Calculated properties

r2SCAN meta-GGA predicts that the recoil ejection of MoH from the surface of clean Mo(110) surface after addition of 14.3 H/nm² (whole MoH group kicked away from the surface along its normal, ligands shared with neighbours included, 10 Mo-Mo, 2 Mo-H and 2 H-Mo surface bonds, Mo 1.08 Å below the topmost atom, 0.84 nm² slab cell at 0 K) has a ⟨d(Mo-Mo)⟩ to the surface before the kick of 2.87 Å, a mean Mo–H anchoring bond length, pre-kick of 2.01 Å, a mean H–Mo anchoring bond length, pre-kick of 2.01 Å, a d(Mo-H) within the group, prior to the kick of 1.91 Å, a total QTAIM charge of the group prior to recoil of -0.05 e and a Bader partial charge on the recoil molybdenum atom before it is kicked of 0.36 e.